Calculations on monoclinic NbAsSe₅ (P2₁/m) with rev-vdW-DF2 yield a density of states within about 0.4 eV of the Fermi energy of 0.310 states/eV per atom.
Calculations on Pb2ZrNbO6 (R3m) with PBEsol yield a density of states within about 0.4 eV of the Fermi energy of 0.366 states/eV per atom.
Calculations on a substitutional Zr impurity at the Lu site (Zr_{Lu}) in trigonal LuCuIn (P31m) (1 in 9) with r²SCAN+rVV10 yield a density of states within about 0.4 eV of the Fermi energy of 0.360 states/eV per atom.
With TASK, we obtain for trigonal NbS (P3̄m1) a density of states within about 0.4 eV of the Fermi energy of 0.576 states/eV per atom.
With r²SCAN+D3(BJ), we obtain for a neutral Se vacancy (next to 3 Ta) in TaWS2Se2 (P3m1) (24-atom cell) a density of states within about 0.4 eV of the Fermi energy of 0.188 states/eV per atom.
With r²SCAN+rVV10, we obtain for a neutral Ba vacancy in Ba2LaCo2TaO8 (P4/mmm) (28-atom cell) a density of states within about 0.4 eV of the Fermi energy of 0.264 states/eV per atom, a DOS spin polarization near EF of -61.81 %, a net spin magnetic moment per cell of 12.24 μB and a largest local magnetic moment (spin contribution) of 2.667 μB.
Calculations on a substitutional Zr impurity at the Ti site (Zr_{Ti}) in tetragonal TiNb₂ (I4/mmm) (1 in 9) with HSE06 (remark: doubtful: the cell isn't fully relaxed) yield a density of states within about 0.4 eV of the Fermi energy of 1.129 states/eV per atom.
With r²SCAN+rVV10, we obtain for cubic FeCoGaSi (F4̄3m) a density of states within about 0.4 eV of the Fermi energy of 0.563 states/eV per atom.
Calculations on a neutral Ir-on-Rh antisite in BaIrRhP2 (I-4m2) (25-atom cell) with r2SCAN yield a density of states within about 0.4 eV of the Fermi energy of 0.501 states/eV per atom.
With MS1, we obtain for a substitutional Ni impurity at the Pd site (Ni_{Pd}) (next to 2 Au and 10 Pd) in cubic Pd₇Au (Fm3̄m) (1 in 28) a density of states within about 0.4 eV of the Fermi energy of 1.165 states/eV per atom, a DOS spin polarization near EF of -27.15 % and a largest local magnetic moment (spin contribution) of 1.366 μB.
Calculations on a substitutional W impurity at the Mo site (W_{Mo}) in tetragonal SnMoO₄ (I4₁md) (1 in 4) with PBEsol (remark: not the ground state) yield a density of states within about 0.4 eV of the Fermi energy of 0.316 states/eV per atom, a DOS spin polarization near EF of 20.27 %, a net spin magnetic moment per cell of 6.727 μB and a largest local magnetic moment (spin contribution) of 1.316 μB.
Calculations on tetragonal Ta₃B₂ (P4/mbm) with PBEsol yield a density of states within about 0.4 eV of the Fermi energy of 0.289 states/eV per atom.